Computed values

According to r2SCAN meta-GGA, a Zn atom (bonded to 4 O and 1 H; to 4 O without the defect; 1.87 Å from the defect) at an O vacancy holding one H (charge -1; as H on metal; the missing O was bonded to 2 In and 1 Zn; nearest metals Zn at 1.9 Å, In at 2.1 Å, In at 2.2 Å, Zn at 2.6 Å and Zn at 2.9 Å) in amorphous oxide of In and Zn in the atomic ratio 1:3 (remark: not checked against measurements; a learned potential made the glass; it may ionize in a larger cell; metals trap two of the electrons, and in HSE06 such forms are almost never as stable as charge +1; without the cell's charged background, about 0.2 eV higher per unit of positive charge; with the core hole its sign may differ) has an initial-state Zn 1s binding-energy shift (relative to its element's mean in the defect-free film) of -0.01 eV and an initial-state Zn 1s binding-energy shift (relative to the same atom without the defect) of -0.08 eV.